Simulation summary

At the DFT (r2SCAN) level, an O atom (bonded to 2 Ga and 1 Zn at 1.81 to 1.95 Å) in a-InGaZnO$_4$ at a low density of 5.24 g/cm³ (undefected host, quenched structure no. 1) (remark: such values missed their lab check; a learned potential made the glass) shows a C_Q (e²qQ/h) of ¹⁷O of 5.18 MHz and a quadrupole asymmetry parameter η of 0.21. At the HSE06 on r²SCAN geometries level, an O atom (bonded to 1 In, 1 Ga and 2 Zn; 2.91 Å from the defect) at an O vacancy (charge 0; the missing O was bonded to 1 In, 1 Ga and 1 Zn; nearest metals Ga at 1.6 Å, Zn at 1.7 Å, In at 2.3 Å, In at 3.0 Å and Zn at 3.1 Å) in a-In–Ga–Zn–O with cation ratio In:Ga:Zn = 4:2:3 (remark: such values missed their lab check; a learned potential made the glass) shows a C_Q (e²qQ/h) of ¹⁷O of 1.29 MHz. At the DFT (r2SCAN) level, an O atom (bonded to 2 In and 1 Zn; 3.02 Å from the defect) at interstitial H (charge -1; as H on metal; nearest metals In at 1.8 Å, Zn at 2.1 Å, In at 2.6 Å, Zn at 2.8 Å and In at 3.0 Å) in a-In–Ga–Zn–O with cation ratio In:Ga:Zn = 4:1:1 (remark: such values missed their lab check; a learned potential made the glass; usually not the lowest form at this charge) shows a C_Q (e²qQ/h) of ¹⁷O of 5.33 MHz and a quadrupole asymmetry parameter η of 0.18. At the HSE06 on r²SCAN geometries level, an O atom (neighbours Ga at 1.84 Å (which has 4 O), In at 2.10 Å (6 O), In at 2.17 Å (6 O); 2.51 Å from the defect) at an O vacancy (charge 0; the missing O was bonded to 1 In and 2 Ga; nearest metals Ga at 1.5 Å, In at 1.9 Å, Ga at 2.4 Å, Ga at 2.7 Å and Ga at 3.5 Å) in amorphous In-Ga-O with In:Ga = 3:1 (remark: such values missed their lab check; a learned potential made the glass) shows a C_Q (e²qQ/h) of ¹⁷O of 5.05 MHz and a quadrupole asymmetry parameter η of 0.40. At the HSE06 on r²SCAN geometries level, an O atom (bonded to 3 Ga at 1.84 to 2.04 Å) in amorphous Ga2O3 (defect-free, quenched sample 1) (remark: such values missed their lab check; a learned potential made the glass) shows a C_Q (e²qQ/h) of ¹⁷O of 6.54 MHz.